Relaxed structures from a DFT study of interstitial Ni in Ge4SeS3 (P-1)

They can include metastable forms and reference structures, such as a clean host or a free molecule. Learned potentials proposed many of the starting structures, and made any amorphous part.

A periodic cell (Ge72NiS54Se18, charge +1, atomic moments summing to 0.9 μB), relaxed in r2SCAN+rVV10:
145
Lattice="6.8548 8.5378 -10.6638 6.9353 8.5062 10.6651 10.3842 -8.4173 -10.6642" pbc="T T T"
Se 17.811 0.817 -17.6
Ge 14.548 1.168 -17.383
Ge 14.236 -0.905 -14.632
Ge 16.463 1.888 -14.615
Ge 13.094 4.706 -14.604
Ge 18.845 4.786 -14.622
Se 18.978 2.256 -14.405
S 16.588 -0.527 -14.324
Se 13.224 2.176 -14.31
S 15.456 5.093 -14.307
S 21.216 5.15 -14.337
S 11.468 -3.351 -12.283
S 18.363 5.099 -12.254
S 13.674 -0.686 -12.225
S 10.286 2.257 -12.247
S 16.095 2.258 -12.233
S 12.585 5.068 -12.243
Ge 11.24 -0.931 -12.032
Ge 10.192 4.679 -11.955
Ge 15.981 4.693 -11.948
Ge 12.539 7.477 -11.88
Ge 18.297 7.516 -11.905
Ge 13.743 1.813 -11.799
Ni 13.651 -2.533 -10.761
Ge 15.413 -1.619 -9.504
Ge 10.47 -7.347 -9.42
Ge 9.294 -1.7 -9.392
Ge 17.458 1.21 -9.368
Ge 8.136 3.974 -9.43
Ge 13.888 4.007 -9.43
Ge 19.684 4.053 -9.434
Ge 10.455 6.807 -9.365
Ge 16.222 6.832 -9.366
Ge 22.001 6.856 -9.375
Ge 12.706 -4.396 -9.326
Ge 11.649 1.129 -9.332
S 10.379 -4.929 -9.092
S 12.34 -2.022 -9.071
S 9.267 0.724 -9.067
S 15.076 0.75 -9.116
S 11.525 3.568 -9.074
S 17.311 3.615 -9.087
S 8.069 6.392 -9.082
S 13.835 6.418 -9.076
S 19.614 6.465 -9.078
S 10.351 9.237 -9.088
S 16.11 9.254 -9.075
S 21.891 9.277 -9.085
S 7.545 -4.971 -6.99
Se 15.507 -2.038 -7.002
S 6.388 0.694 -6.995
S 12.173 0.756 -6.972
Se 14.402 3.596 -6.955
S 5.21 6.337 -7.023
S 10.963 6.392 -7.006
S 16.746 6.412 -7.009
Se 9.738 -2.063 -6.885
Se 8.617 3.582 -6.936
Se 13.207 9.259 -6.92
Se 18.975 9.303 -6.931
Ge 9.909 -4.589 -6.693
Ge 6.494 -1.712 -6.693
Ge 12.275 -1.638 -6.66
Ge 8.761 1.052 -6.705
Ge 14.558 1.074 -6.727
Ge 5.359 3.93 -6.749
Ge 11.121 3.987 -6.712
Ge 16.898 4.012 -6.721
Ge 7.578 6.703 -6.72
Ge 13.335 6.734 -6.705
Ge 19.116 6.776 -6.714
Ge 9.928 9.647 -6.738
Ge 15.713 9.649 -6.703
Ge 8.451 -1.038 -3.95
Ge 5.069 1.851 -4.004
Ge 10.822 1.895 -3.965
Ge 16.563 1.937 -3.971
Ge 7.308 4.6 -4.02
Ge 13.042 4.653 -3.955
Ge 18.786 4.695 -3.993
Ge 9.624 7.551 -3.963
Ge 15.359 7.592 -3.978
Ge 11.861 10.323 -3.95
Ge 14.229 13.246 -3.955
Ge 14.218 -0.986 -3.949
Ge 17.643 10.387 -3.949
Se 4.01 4.979 -3.849
Se 5.18 -0.655 -3.704
Se 10.958 -0.632 -3.733
Se 16.728 -0.591 -3.745
S 7.43 2.209 -3.669
S 13.192 2.253 -3.66
S 18.94 2.311 -3.661
Se 9.784 5.023 -3.725
Se 15.548 5.063 -3.732
S 11.988 7.914 -3.654
S 17.738 7.972 -3.709
Se 14.376 10.714 -3.728
S 16.597 13.625 -3.642
S 2.255 -0.586 -1.569
S 8.055 -0.625 -1.578
S 13.816 -0.583 -1.585
S 4.539 2.238 -1.603
S 10.332 2.204 -1.592
S 16.091 2.239 -1.599
S 6.859 5.034 -1.616
S 12.641 5.066 -1.583
S 9.107 7.86 -1.586
S 14.896 7.894 -1.603
S 11.46 10.721 -1.583
S 13.741 13.557 -1.589
Ge 4.566 4.573 -1.473
Ge 2.118 1.828 -1.3
Ge 7.952 1.794 -1.295
Ge 13.7 1.839 -1.298
Ge 6.739 7.47 -1.32
Ge 12.513 7.489 -1.297
Ge 11.352 13.148 -1.309
Ge 10.275 4.618 -1.232
Ge 16.014 4.65 -1.243
Ge 9.085 10.294 -1.25
Ge 14.848 10.314 -1.244
Ge 13.666 15.975 -1.246
Ge 11.629 1.164 1.249
Ge 5.881 1.11 1.265
Ge 8.217 3.92 1.327
Ge 13.946 3.99 1.316
Ge 10.474 6.796 1.269
Ge 12.812 9.607 1.304
S 5.839 3.519 1.596
S 11.566 3.579 1.6
S 8.086 6.352 1.59
S 13.814 6.394 1.616
S 10.42 9.213 1.59
S 12.696 12.035 1.561
S 2.926 3.528 3.611
S 8.713 3.514 3.681
S 7.548 9.183 3.655
Se 9.783 12.058 3.713
Se 10.905 6.417 3.758
Ge 5.307 3.864 3.939
Ge 11.081 3.888 3.975
Ge 7.653 6.779 3.96
Ge 9.926 9.532 3.954
Ge 9.603 7.487 6.729

A periodic cell (Ge32NiS24Se8), relaxed in r2SCAN+rVV10:
65
Lattice="2.3529 -11.3034 -0.0003 -11.5463 -0.0593 -0.0006 -3.515 2.8268 -10.6645" pbc="T T T"
Ge -6.874 -7.411 -9.465
Ge -1.075 -7.385 -9.501
Ge -10.279 -4.655 -9.371
Ge -4.543 -4.58 -9.385
Ge -8.011 -1.806 -9.428
Ge -2.253 -1.743 -9.421
Ge -11.457 0.988 -9.372
Ge -5.708 1.044 -9.446
S -3.461 -7.835 -9.159
S -9.209 -7.891 -9.054
S -12.675 -5.033 -9.095
S -10.384 -2.24 -9.076
S -13.843 0.61 -9.072
S -8.088 0.619 -9.107
S -6.917 -5.004 -9.049
S -4.629 -2.173 -9.037
S -5.174 0.641 -7.062
Se -0.554 -7.744 -6.988
S -9.745 -5.054 -6.999
S -3.96 -5.062 -7.013
S -10.908 0.586 -7.012
Se -6.329 -7.816 -6.949
Se -7.527 -2.15 -6.917
Se -1.744 -2.133 -6.932
Ge -3.863 -7.438 -6.8
Ge -9.575 -7.448 -6.681
Ge -7.383 -4.667 -6.675
Ge -1.583 -4.668 -6.72
Ge -10.779 -1.812 -6.701
Ge -8.53 0.955 -6.74
Ge -2.744 1.002 -6.652
Ge -5.021 -1.755 -6.648
Ni -2.359 -8.877 -5.85
Ge -9.909 -9.569 -3.965
Ge -4.225 -9.49 -4.029
Ge -7.687 -6.785 -3.95
Ge -11.087 -3.922 -3.968
Ge -5.309 -3.876 -3.97
Ge -8.846 -1.133 -3.965
Ge -3.07 -1.079 -3.959
Ge -1.991 -6.685 -3.94
Se -10.97 -6.449 -3.76
Se -6.33 -0.729 -3.779
Se -5.157 -6.41 -3.727
S -8.715 -3.534 -3.658
S -2.947 -3.474 -3.654
Se -12.102 -0.786 -3.742
S -7.556 -9.18 -3.649
S -1.887 -9.054 -3.649
S 1.162 -9.157 -1.59
S -8.087 -6.352 -1.587
S -5.795 -3.507 -1.601
S -0.02 -3.513 -1.592
S -9.224 -0.705 -1.589
S -3.474 -0.657 -1.589
S -4.656 -9.152 -1.515
S -2.335 -6.279 -1.494
Ge -7.011 -9.581 -1.269
Ge -10.469 -6.779 -1.269
Ge -8.183 -3.928 -1.3
Ge -2.424 -3.876 -1.275
Ge -5.866 -1.083 -1.282
Ge -1.187 -9.574 -1.231
Ge -4.709 -6.75 -1.197
Ge -11.592 -1.156 -1.247

A periodic cell (Ge72NiS54Se18), relaxed in r2SCAN+rVV10:
145
Lattice="6.8548 8.5378 -10.6638 6.9353 8.5062 10.6651 10.3842 -8.4173 -10.6642" pbc="T T T"
Ge 14.548 1.186 -17.371
Ge 14.234 -0.9 -14.61
Ge 16.441 1.888 -14.605
Ge 13.085 4.739 -14.636
Ge 18.826 4.822 -14.622
Se 14.376 -3.429 -14.403
Se 13.219 2.218 -14.397
Se 18.938 2.301 -14.407
S 16.604 -0.524 -14.342
S 15.454 5.104 -14.326
S 21.205 5.161 -14.332
S 10.293 2.258 -12.252
S 12.593 5.072 -12.272
S 18.355 5.109 -12.256
S 11.456 -3.396 -12.248
S 13.79 -0.587 -12.243
S 16.072 2.279 -12.238
Ge 11.38 -0.966 -11.98
Ge 10.204 4.67 -11.98
Ge 15.969 4.702 -11.965
Ge 13.705 1.83 -11.907
Ge 12.529 7.489 -11.928
Ge 18.303 7.523 -11.91
Ge 10.49 -7.333 -9.431
Ge 12.809 -4.523 -9.376
Ge 9.297 -1.68 -9.444
Ge 15.093 -1.664 -9.426
Ge 11.628 1.137 -9.373
Ge 17.413 1.163 -9.371
Ge 8.14 3.952 -9.437
Ge 13.904 3.977 -9.44
Ge 19.68 4.024 -9.434
Ge 16.256 6.825 -9.381
Ge 22.015 6.842 -9.362
Ge 10.469 6.769 -9.349
S 10.431 -4.924 -9.056
S 12.721 -2.117 -9.077
S 9.246 0.738 -9.067
S 15.024 0.75 -9.065
S 11.533 3.556 -9.081
S 17.307 3.586 -9.096
S 8.092 6.375 -9.064
S 13.868 6.401 -9.111
S 19.629 6.446 -9.068
S 10.347 9.21 -9.065
S 16.126 9.241 -9.072
S 21.923 9.266 -9.067
S 7.555 -4.953 -7.013
S 6.388 0.691 -7.026
S 12.162 0.719 -7.011
Se 14.388 3.602 -6.951
S 5.222 6.329 -7.006
S 11.025 6.392 -6.984
S 16.766 6.404 -7.026
Se 9.795 -2.066 -6.944
Se 8.617 3.582 -6.938
Se 20.161 3.646 -6.942
Se 7.465 9.216 -6.912
Se 13.205 9.221 -6.941
Se 18.985 9.299 -6.942
Ge 13.424 6.687 -6.753
Ge 9.888 9.652 -6.783
Ge 9.918 -4.584 -6.694
Ge 6.536 -1.712 -6.736
Ge 12.301 -1.681 -6.714
Ge 8.753 1.054 -6.703
Ge 14.531 1.08 -6.701
Ge 5.354 3.92 -6.74
Ge 11.129 3.959 -6.697
Ge 16.896 4.001 -6.729
Ge 7.591 6.67 -6.695
Ge 19.13 6.77 -6.706
Ge 15.73 9.666 -6.692
Ni 11.234 8.578 -5.223
Ge 9.404 7.551 -4.146
Ge 11.813 10.55 -4.086
Ge 8.462 -1.028 -3.953
Ge 5.05 1.858 -3.971
Ge 10.846 1.897 -3.966
Ge 16.583 1.939 -3.966
Ge 7.284 4.613 -3.96
Ge 15.353 7.634 -3.954
Ge 14.257 13.237 -3.976
Ge 14.215 -0.966 -3.928
Ge 12.975 4.711 -3.927
Ge 18.801 4.705 -3.943
Ge 17.648 10.315 -3.944
Se 5.192 -0.666 -3.751
Se 9.775 5.04 -3.766
Se 15.496 5.1 -3.769
S 12.447 7.584 -3.792
Se 14.357 10.723 -3.764
Se 10.967 -0.632 -3.737
Se 16.728 -0.583 -3.734
S 7.417 2.212 -3.664
S 18.957 2.296 -3.669
S 16.621 13.6 -3.664
S 13.198 2.236 -3.644
S 17.815 7.936 -3.64
S 9.208 7.885 -1.738
S 11.458 10.676 -1.684
S 2.269 -0.629 -1.583
S 8.049 -0.615 -1.586
S 13.825 -0.592 -1.565
S 4.55 2.186 -1.606
S 10.317 2.223 -1.607
S 16.094 2.268 -1.606
S 6.871 5.043 -1.598
S 14.956 7.907 -1.567
S 13.752 13.549 -1.613
S 12.64 5.046 -1.549
Ge 12.51 7.524 -1.435
Ge 2.159 1.794 -1.329
Ge 7.943 1.808 -1.314
Ge 13.703 1.845 -1.315
Ge 4.497 4.61 -1.262
Ge 10.267 4.651 -1.271
Ge 16.007 4.692 -1.289
Ge 6.813 7.469 -1.341
Ge 9.107 10.266 -1.283
Ge 14.852 10.314 -1.271
Ge 11.367 13.11 -1.327
Ge 13.685 15.965 -1.254
Ge 5.871 1.123 1.228
Ge 11.638 1.156 1.23
Ge 10.482 6.795 1.225
Ge 8.217 3.934 1.286
Ge 13.966 3.976 1.287
Ge 12.8 9.604 1.278
S 5.822 3.528 1.594
S 11.579 3.568 1.6
S 8.107 6.358 1.556
S 13.862 6.393 1.565
S 10.408 9.214 1.583
S 12.699 12.027 1.554
S 2.975 3.455 3.683
S 8.723 3.528 3.653
Se 5.195 6.364 3.73
Se 10.957 6.419 3.719
S 7.551 9.171 3.651
Ge 7.708 6.769 3.929
Ge 9.92 9.539 3.949
Ge 5.361 3.845 3.965
Ge 11.094 3.897 3.965
Ge 9.615 7.464 6.716

A periodic cell (Ge32NiS24Se8, charge -2), relaxed in r2SCAN+rVV10:
65
Lattice="2.3529 -11.3034 -0.0003 -11.5463 -0.0593 -0.0006 -3.515 2.8268 -10.6645" pbc="T T T"
Ni -8.39 -3.354 -9.745
Ge -6.941 -7.335 -9.413
Ge -1.373 -7.294 -9.449
Ge -13.644 -1.879 -9.38
Ge -5.769 0.671 -9.378
Ge -11.438 0.963 -9.364
Ge -10.262 -4.767 -9.322
Ge -7.116 -1.491 -9.338
Ge -4.225 -4.856 -9.233
S -10.343 -2.412 -9.201
S -8.224 0.777 -9.171
S -9.275 -7.927 -9.085
S -3.652 -7.746 -9.069
S -1.578 -4.899 -9.106
S -13.839 0.564 -9.103
S -7.021 -4.891 -8.999
S -4.386 -2.399 -8.994
Se -0.67 -7.756 -6.982
S -10.921 0.511 -7.033
S -5.13 0.516 -7.032
Se -6.469 -7.764 -6.923
S -9.795 -5.08 -6.918
Se -1.608 -2.13 -6.889
Ge -10.599 -1.92 -6.872
S -4.099 -5.031 -6.83
Se -7.344 -2.11 -6.819
Ge -8.573 0.99 -6.829
Ge -2.798 1.027 -6.771
Ge -9.689 -7.471 -6.717
Ge -3.928 -7.466 -6.731
Ge -1.687 -4.673 -6.717
Ge -7.391 -4.678 -6.644
Ge -4.83 -1.86 -6.629
Ge -9.916 -9.554 -3.999
Ge -4.166 -9.485 -3.981
Ge -7.719 -6.773 -3.979
Ge -1.906 -6.746 -4.047
Ge -11.089 -3.879 -3.989
Ge -5.4 -3.822 -3.969
Ge -8.875 -1.113 -3.962
Ge -3.113 -1.046 -3.957
Se -10.947 -6.412 -3.757
S -7.551 -9.184 -3.68
S -1.781 -9.138 -3.7
Se -5.229 -6.337 -3.738
S -2.999 -3.459 -3.718
Se -12.145 -0.758 -3.726
Se -6.37 -0.697 -3.723
S -8.733 -3.514 -3.638
S -2.292 -6.313 -1.687
S -4.634 -9.15 -1.598
S 1.123 -9.136 -1.615
S -8.097 -6.36 -1.597
S -5.805 -3.472 -1.598
S -0.056 -3.499 -1.603
S -9.261 -0.701 -1.582
S -3.505 -0.631 -1.589
Ge -2.438 -3.921 -1.408
Ge -7.028 -9.573 -1.291
Ge -1.28 -9.51 -1.31
Ge -10.472 -6.772 -1.257
Ge -8.161 -3.937 -1.254
Ge -4.669 -6.709 -1.239
Ge -11.652 -1.122 -1.206
Ge -5.883 -1.051 -1.209

A periodic cell (Ge32NiS24Se8, charge +1, atomic moments summing to 0.9 μB), relaxed in r2SCAN+rVV10 with forces of up to 0.10 eV/Å left:
65
Lattice="2.3529 -11.3034 -0.0003 -11.5463 -0.0593 -0.0006 -3.515 2.8268 -10.6645" pbc="T T T"
Ge -12.623 -7.44 -9.54
Ge -6.905 -7.386 -9.45
Ge -10.293 -4.646 -9.373
Ge -4.607 -4.552 -9.426
Ge -8.012 -1.799 -9.43
Ge -2.231 -1.818 -9.417
Ge -11.397 0.996 -9.36
Ge -5.669 1.014 -9.407
S -3.47 -7.839 -9.219
S -12.695 -5.055 -9.084
S -6.971 -4.981 -9.056
S -10.391 -2.226 -9.083
S -13.777 0.54 -9.109
S -8.043 0.632 -9.081
S -9.231 -7.879 -9.032
S -4.631 -2.161 -9.035
Se -0.579 -7.838 -6.999
S -9.793 -5.025 -6.991
S -3.996 -5.036 -7.031
S -10.88 0.586 -6.999
S -5.085 0.709 -6.995
Se -6.345 -7.8 -6.95
Ge -3.94 -7.356 -6.942
Se -1.731 -2.171 -6.919
Se -7.533 -2.12 -6.917
Ge -2.669 0.945 -6.758
Ge -1.602 -4.694 -6.713
Ge -7.42 -4.644 -6.662
Ge -10.753 -1.831 -6.705
Ge -8.51 0.958 -6.717
Ge -9.611 -7.406 -6.643
Ge -5.03 -1.745 -6.634
Ni -2.514 -8.623 -5.681
Ge -4.131 -9.536 -3.965
Ge -1.949 -6.758 -3.968
Ge -11.093 -3.917 -3.982
Ge -5.32 -3.847 -3.96
Ge -8.865 -1.13 -3.974
Ge -9.916 -9.566 -3.947
Ge -7.718 -6.757 -3.93
Ge -3.072 -1.097 -3.943
Se -10.966 -6.454 -3.775
Se -6.344 -0.734 -3.765
S -7.544 -9.165 -3.658
Se -5.207 -6.365 -3.725
S -8.716 -3.532 -3.671
S -2.945 -3.504 -3.655
Se -12.106 -0.784 -3.745
S -1.746 -9.175 -3.602
S 1.203 -9.161 -1.558
S -4.639 -9.138 -1.613
S -8.118 -6.333 -1.576
S -5.808 -3.498 -1.595
S -0.012 -3.525 -1.606
S -9.229 -0.702 -1.601
S -3.451 -0.718 -1.56
S -2.346 -6.317 -1.548
Ge -7.01 -9.583 -1.318
Ge -10.489 -6.78 -1.267
Ge -8.205 -3.902 -1.307
Ge -2.413 -3.9 -1.3
Ge -11.596 -1.17 -1.266
Ge -4.717 -6.722 -1.232
Ge -5.853 -1.089 -1.249
Ge -1.133 -9.641 -1.148

A periodic cell (Ge32NiS24Se8, charge -1, atomic moments summing to 0.6 μB), relaxed in r2SCAN+rVV10:
65
Lattice="2.3529 -11.3034 -0.0003 -11.5463 -0.0593 -0.0006 -3.515 2.8268 -10.6645" pbc="T T T"
Ge -1.026 -7.462 -9.374
Ge -7.959 -1.792 -9.381
Ge -2.234 -1.759 -9.378
Ge -6.78 -7.489 -9.323
Ge -10.235 -4.673 -9.333
Ge -4.453 -4.602 -9.307
Ge -11.488 0.96 -9.273
Ge -5.655 0.998 -9.195
S -3.417 -7.815 -9.122
S -12.624 -5.091 -9.069
S -10.33 -2.247 -9.072
S -8.105 0.618 -9.088
S -9.175 -7.902 -9.036
S -6.853 -5.054 -9.038
S -4.584 -2.165 -8.994
S -13.92 0.562 -8.942
S -9.739 -5.072 -6.982
S -3.933 -5.022 -6.999
S -10.936 0.569 -6.971
Se -6.248 -7.88 -6.853
Se -0.537 -7.886 -6.878
Se -7.459 -2.197 -6.891
Se -1.662 -2.204 -6.918
S -5.654 0.993 -6.84
Ge -9.6 -7.481 -6.683
Ge -3.703 -7.542 -6.727
Ge -7.358 -4.707 -6.679
Ge -1.566 -4.734 -6.705
Ge -10.706 -1.806 -6.702
Ge -8.395 0.881 -6.678
Ge -4.88 -2.124 -6.575
Ge -2.523 0.86 -6.518
Ni -4.413 -0.117 -5.481
Ge -9.927 -9.506 -3.985
Ge -11.086 -3.873 -3.972
Ge -5.369 -3.815 -3.956
Ge -8.888 -1.102 -4.004
Ge -4.207 -9.424 -3.899
Ge -7.684 -6.76 -3.939
Ge -1.914 -6.703 -3.949
Ge -3.052 -1.071 -3.853
Se -12.122 -0.743 -3.76
Se -10.944 -6.403 -3.722
Se -5.17 -6.34 -3.718
S -8.715 -3.505 -3.672
S -2.983 -3.429 -3.664
Se -6.322 -0.668 -3.741
S -7.543 -9.165 -3.63
S -1.808 -9.11 -3.631
S 1.133 -9.131 -1.588
S -8.076 -6.328 -1.562
S -2.31 -6.258 -1.565
S -5.815 -3.494 -1.571
S -0.019 -3.48 -1.585
S -9.265 -0.688 -1.58
S -4.638 -9.139 -1.537
S -3.497 -0.652 -1.538
Ge -7.033 -9.57 -1.266
Ge -1.244 -9.513 -1.26
Ge -8.21 -3.898 -1.289
Ge -2.41 -3.843 -1.265
Ge -10.45 -6.772 -1.218
Ge -4.682 -6.701 -1.211
Ge -11.627 -1.118 -1.227
Ge -5.879 -1.083 -1.209

A periodic cell (Ge32NiS24Se8, charge +3, net moment 1 μB), relaxed in HSE06:
65
Lattice="2.3529 -11.3034 -0.0003 -11.5463 -0.0593 -0.0006 -3.515 2.8268 -10.6645" pbc="T T T"
Ni -12.416 -2.88 -10.398
Ge -6.865 -7.447 -9.463
Ge -1.168 -7.342 -9.533
Ge -8.123 -1.712 -9.539
Ge -4.451 -4.621 -9.369
Ge -11.483 0.953 -9.363
Ge -5.771 1.076 -9.396
Ge -10.167 -4.757 -9.268
S -9.223 -7.921 -9.139
S -3.509 -7.795 -9.1
S -6.842 -5.031 -9.106
Ge -2.405 -1.631 -9.094
S -8.168 0.671 -9.073
S -12.596 -4.908 -9.036
S -10.485 -2.348 -9.015
S -4.629 -2.172 -9.041
S -13.917 0.603 -9.046
Se -0.611 -7.702 -7.016
S -9.676 -5.121 -6.963
S -3.963 -5.019 -7.03
Se -7.585 -2.18 -7.024
S -10.976 0.58 -7.018
S -5.258 0.687 -7.017
Se -6.317 -7.85 -6.908
Ge -9.627 -7.53 -6.786
Ge -7.316 -4.681 -6.759
Se -1.83 -2.075 -6.773
Ge -3.761 -7.417 -6.716
Ge -1.634 -4.62 -6.652
Ge -8.59 0.888 -6.688
Ge -10.846 -1.781 -6.628
Ge -5.121 -1.696 -6.639
Ge -2.914 1.091 -6.639
Ge -7.389 -7.03 -4.552
Ge -9.843 -9.534 -3.999
Ge -4.128 -9.496 -3.965
Ge -1.917 -6.73 -3.965
Ge -5.355 -3.866 -3.976
Ge -11.135 -3.842 -3.917
Ge -8.898 -1.086 -3.905
Ge -3.167 -1.018 -3.888
S -7.445 -9.316 -3.751
Se -5.067 -6.387 -3.777
S -1.748 -9.12 -3.674
Se -10.937 -6.364 -3.719
Se -12.179 -0.734 -3.7
Se -6.384 -0.73 -3.746
S -8.76 -3.517 -3.579
S -3.026 -3.426 -3.612
S -7.924 -6.456 -1.674
S -4.571 -9.19 -1.588
S 1.185 -9.095 -1.574
S -2.296 -6.288 -1.622
S -5.877 -3.518 -1.562
S -0.101 -3.443 -1.606
S -9.27 -0.709 -1.568
S -3.55 -0.611 -1.539
Ge -10.297 -6.836 -1.423
Ge -8.121 -4.075 -1.432
Ge -6.972 -9.568 -1.344
Ge -1.273 -9.483 -1.321
Ge -4.656 -6.78 -1.261
Ge -2.45 -3.885 -1.3
Ge -5.932 -1.037 -1.254
Ge -11.648 -1.106 -1.243

A periodic cell (Ge32NiS24Se8, charge +2, net moment 2 μB), relaxed in HSE06:
65
Lattice="2.3529 -11.3034 -0.0003 -11.5463 -0.0593 -0.0006 -3.515 2.8268 -10.6645" pbc="T T T"
Ni -12.407 -2.907 -10.371
Ge -1.158 -7.358 -9.516
Ge -8.1 -1.721 -9.513
Ge -6.853 -7.439 -9.434
Ge -4.482 -4.6 -9.369
Ge -11.485 0.976 -9.359
Ge -5.757 1.075 -9.385
Ge -10.158 -4.759 -9.266
S -9.221 -7.905 -9.115
S -3.502 -7.798 -9.099
S -6.871 -5.021 -9.094
Ge -2.422 -1.615 -9.105
S -8.157 0.669 -9.084
S -12.592 -4.936 -9.042
S -10.481 -2.343 -9.027
S -4.669 -2.147 -9.027
S -13.925 0.639 -9.023
Se -0.609 -7.694 -7.004
S -9.684 -5.109 -6.956
S -3.973 -5 -7.025
Se -7.611 -2.156 -6.995
S -10.967 0.595 -7.012
S -5.256 0.699 -7.009
Se -6.341 -7.823 -6.906
Ge -9.618 -7.516 -6.76
Se -1.857 -2.049 -6.757
Ge -3.797 -7.401 -6.715
Ge -7.326 -4.666 -6.739
Ge -1.644 -4.597 -6.655
Ge -8.584 0.926 -6.699
Ge -10.866 -1.771 -6.634
Ge -5.137 -1.691 -6.645
Ge -2.906 1.099 -6.643
Ge -7.448 -6.98 -4.364
Ge -9.862 -9.554 -3.996
Ge -4.13 -9.51 -3.973
Ge -1.909 -6.741 -3.97
Ge -5.326 -3.867 -3.972
Ge -11.124 -3.86 -3.917
Ge -8.886 -1.108 -3.926
Ge -3.148 -1.044 -3.905
Se -10.929 -6.396 -3.775
Se -5.056 -6.401 -3.802
S -7.459 -9.307 -3.744
S -1.754 -9.134 -3.675
Se -12.161 -0.755 -3.713
Se -6.372 -0.74 -3.747
S -8.737 -3.532 -3.648
S -2.988 -3.45 -3.629
S -7.939 -6.453 -1.749
S -4.582 -9.192 -1.604
S 1.179 -9.12 -1.604
S -2.284 -6.303 -1.617
S -5.842 -3.531 -1.585
S -0.067 -3.468 -1.586
S -9.259 -0.715 -1.577
S -3.526 -0.633 -1.551
Ge -6.977 -9.575 -1.352
Ge -10.342 -6.835 -1.442
Ge -8.139 -4.034 -1.448
Ge -1.26 -9.511 -1.322
Ge -4.66 -6.777 -1.292
Ge -2.434 -3.895 -1.307
Ge -5.904 -1.073 -1.253
Ge -11.635 -1.124 -1.247

A periodic cell (Ge32NiS24Se8), relaxed in HSE06 with forces of up to 0.12 eV/Å left:
65
Lattice="2.3529 -11.3034 -0.0003 -11.5463 -0.0593 -0.0006 -3.515 2.8268 -10.6645" pbc="T T T"
Ni -9.586 -2.796 -10.596
Ge -10.24 -4.815 -9.474
Ge -7.761 -1.793 -9.48
Ge -6.862 -7.438 -9.391
Ge -1.063 -7.396 -9.405
Ge -5.675 1.035 -9.359
Ge -4.506 -4.6 -9.334
Ge -13.692 -1.895 -9.34
Ge -11.349 0.886 -9.31
S -9.202 -7.863 -9.072
S -3.424 -7.855 -9.084
S -12.674 -5.053 -9.099
S -6.88 -5.029 -9.053
S -4.638 -2.211 -9.054
S -10.825 -1.915 -9.105
S -13.754 0.527 -9.087
S -8.051 0.622 -9.097
S -9.781 -4.974 -7.101
S -3.966 -5.036 -7.006
Se -7.606 -2.15 -6.972
S -5.116 0.625 -7.023
Se -6.317 -7.819 -6.93
Se -0.55 -7.801 -6.929
S -10.913 0.647 -6.941
Ge -9.597 -7.388 -6.761
Se -1.798 -2.139 -6.835
Ge -3.812 -7.431 -6.734
Ge -7.43 -4.658 -6.72
Ge -1.596 -4.664 -6.724
Ge -10.78 -1.8 -6.748
Ge -5.059 -1.779 -6.729
Ge -8.53 0.96 -6.726
Ge -2.729 0.961 -6.747
Ge -1.892 -6.784 -3.962
Ge -11.126 -3.891 -3.96
Ge -5.325 -3.86 -3.955
Ge -9.917 -9.546 -3.947
Ge -4.1 -9.54 -3.942
Ge -7.709 -6.77 -3.946
Ge -8.865 -1.084 -3.948
Ge -3.081 -1.097 -3.948
Se -5.177 -6.4 -3.763
Se -10.95 -6.42 -3.687
S -8.748 -3.495 -3.681
Se -12.113 -0.772 -3.714
Se -6.343 -0.75 -3.669
S -7.555 -9.153 -3.634
S -1.751 -9.166 -3.601
S -2.966 -3.501 -3.637
S 1.187 -9.169 -1.571
S -4.64 -9.135 -1.556
S -8.055 -6.279 -1.566
S -2.36 -6.302 -1.574
S -5.837 -3.597 -1.572
S -0.024 -3.514 -1.593
S -9.251 -0.688 -1.587
S -3.449 -0.696 -1.567
Ge -4.65 -6.788 -1.366
Ge -7.043 -9.584 -1.282
Ge -8.266 -3.855 -1.339
Ge -2.421 -3.864 -1.289
Ge -1.194 -9.583 -1.242
Ge -10.423 -6.817 -1.174
Ge -11.616 -1.152 -1.226
Ge -5.803 -1.151 -1.156

A periodic cell (Ge32NiS24Se8, charge -1, net moment 1 μB), relaxed in HSE06:
65
Lattice="2.3529 -11.3034 -0.0003 -11.5463 -0.0593 -0.0006 -3.515 2.8268 -10.6645" pbc="T T T"
Ge -6.878 -7.435 -9.437
Ge -1.082 -7.413 -9.45
Ge -10.29 -4.648 -9.371
Ge -4.544 -4.633 -9.405
Ge -8.045 -1.787 -9.441
Ge -2.263 -1.797 -9.448
Ge -11.456 1.016 -9.391
Ge -5.7 1.018 -9.413
S -9.23 -7.87 -9.07
S -3.458 -7.844 -9.122
S -12.68 -5.066 -9.089
S -6.929 -5.019 -9.072
S -10.415 -2.227 -9.084
S -4.633 -2.232 -9.092
S -13.841 0.571 -9.121
S -8.068 0.622 -9.077
S -5.132 0.601 -7.053
S -3.969 -5.06 -7.027
S -9.779 -5.048 -7.005
Se -1.776 -2.143 -6.95
S -10.94 0.608 -7.041
Se -6.347 -7.81 -6.922
Se -0.616 -7.824 -6.93
Se -7.547 -2.145 -6.943
Ge -3.892 -7.405 -6.825
Ge -2.737 0.92 -6.77
Ge -9.62 -7.444 -6.664
Ge -7.412 -4.675 -6.703
Ge -1.583 -4.67 -6.718
Ge -10.805 -1.789 -6.715
Ge -5.027 -1.794 -6.709
Ge -8.553 0.943 -6.686
Ni -2.501 -8.408 -5.17
Ge -4.419 -9.35 -4.111
Ge -10.081 -9.462 -3.98
Ge -7.765 -6.781 -3.952
Ge -2.061 -6.375 -4.044
Ge -11.126 -3.882 -3.973
Ge -8.87 -1.083 -3.98
Ge -3.22 -0.966 -3.95
Ge -5.356 -3.771 -3.946
S -1.211 -9.568 -3.838
Se -11.006 -6.395 -3.773
Se -5.257 -6.316 -3.759
Se -12.212 -0.71 -3.817
Se -6.387 -0.631 -3.783
S -7.529 -9.145 -3.674
S -8.745 -3.492 -3.673
S -2.997 -3.498 -3.659
S -4.576 -9.129 -1.722
S -2.355 -6.338 -1.664
S 1.194 -9.142 -1.579
S -8.141 -6.326 -1.604
S -5.853 -3.479 -1.601
S -0.081 -3.469 -1.631
S -9.292 -0.671 -1.635
S -3.505 -0.709 -1.558
Ge -1.258 -9.528 -1.506
Ge -7.002 -9.539 -1.387
Ge -2.483 -3.904 -1.359
Ge -11.683 -1.092 -1.363
Ge -4.71 -6.75 -1.304
Ge 1.038 -6.739 -1.3
Ge -8.239 -3.904 -1.341
Ge -5.889 -1.048 -1.305
